Calculated properties

With r2SCAN meta-GGA, we obtain for an O atom (bonded to 1 In and 2 Ga; 1.54 Å from the defect) at interstitial H (charge -1; as a hydroxyl; nearest metals Ga at 2.3 Å, In at 2.6 Å, In at 2.7 Å, Ga at 2.7 Å and Ga at 2.7 Å) in amorphous In-Ga-O with In:Ga = 1:1 (remark: not checked against measurements; a learned potential made the glass; metals trap two of the electrons, and in HSE06 such forms are almost never as stable as charge +1; includes a lasting rearrangement of the glass; without the cell's charged background, about 0.2 eV higher per unit of positive charge; with the core hole its sign may differ) an initial-state O 1s core-level shift (CLS) from the mean O binding energy in the defect-free film of -0.31 eV and a ΔE_B(O 1s, initial state) with respect to the same site in the defect-free cell of 0.17 eV.
Calculations on an O atom (in a molecule with no bond to the surface; bonded to H and C; donating an H bond to O) of intact adsorbed EtCOOH on OH/H-terminated Si(100)-(2×1) (one of each per dimer, all OH on the same side of the dimer row) (adsorbate coverage of 0.85 per nm²) with r²SCAN ΔSCF on r²SCAN+rVV10 geometries (remark: the surface is metastable, as it has a lower form; at best metastable, as a reacted form is lower) yield a binding energy E_b of the oxygen 1s level with respect to the vacuum level of the surface without adsorbates (calibrated to one measured line) of 538.06 eV.
Calculations on an F atom (in F6Mo; bonded to Mo; accepting an H bond from O; one of 5 alike) of reacted MoF6 (split into F5Mo (on Ge) and F (on Si)) on Si0.5Ge0.5(100) with all dimers as OH–Si–Ge–H, alternating in orientation along the row (adsorbate coverage of 0.82 per nm²) with HSE06 ΔSCF on r²SCAN+rVV10 geometries (remark: not checked against measurements; one random arrangement of the alloy; other products may be lower; less sure, as electrons probably drifted into a level that the hole pulls down) yield a F 1s BE shift (reference: F attached to Mo in MoF6 vapor) of -4.15 eV.
Calculations on a vanadium atom occupying a magnesium lattice site in MgO (global-minimum configuration found for each charge state) with HSE06 hybrid DFT (remark: the supercell may bias an open shell's anisotropy; not checked against measurements) yield a min. slope of formation energy vs. (001) biaxial tensile strain across orientational variants of the defect, q = +2, E_F = VBM of -34 meV/%, a (dE_f/dε_∥)_max over orientations, (001) biaxial strain, tension positive, q = +2, E_F = E_VBM of -19 meV/%, a rate of change of the formation energy with uniaxial-stress tensile strain along [110], q = +2, Fermi energy at the valence band edge, lowest value over orientations of -16 meV/% and a max. dE_f/dε over orientations (uniaxial stress ∥ [110], tensile ε > 0, q = +2, E_F = E_VBM) of -9 meV/%.